Compound  Space group  System  Theory  Remark  Result
ordered CaHf0.5Zr0.5Sb0.5P1.5  Pm  pressure: 1 GPa  SCAN+rVV10  -  density of states within about 0.2 eV of the Fermi level 0.154 states/eV per atom
Ag5Pt  Cmmm  -  GGA-PBEsol  -  density of states within about 0.2 eV of the Fermi level 0.274 states/eV per atom; shear modulus (Hill average) 43.38 GPa; Young's modulus (Hill average) 118.0 GPa; Poisson's ratio (Hill average) 0.360; longitudinal speed of sound in a polycrystal 3.990 km/s; transverse speed of sound in a polycrystal 1.864 km/s
AgAl2Ga4HgY2  C222  -  r²SCAN+D3(BJ)-ATM  -  density of states within about 0.4 eV of the Fermi level 0.252 states/eV per atom; energy of mixing from YAgGa2Al and YHgGa2Al in the I-4m2 structure -11.30 meV/atom
Cd2SiTe4  I-42m  -  MACE-MPA-0+D3(BJ) (machine-learned potential)  -  volume 33.5 Å³ per atom
B2Pt3Y  P6/mmm  -  r²SCAN+SOC  -  calculated band gap 0.00 eV
NiPtSb2  P-3m1  -  r²SCAN-L  -  density of states within about 0.2 eV of the Fermi level 0.561 states/eV per atom; mean Fermi velocity 6.176 10⁵ m/s
Fe2Pt  Cmmm  using the Fe2Co cell parameters  HSE  -  density of states within about 0.2 eV of the Fermi level 0.307 states/eV per atom; spin polarisation near the Fermi level -30.72 %; largest spin moment on one atom 3.251 μB
CN3NbTi3  P4/mmm  -  GFN1-xTB (tight binding)  without LO-TO splitting  top optical phonon 699 cm⁻¹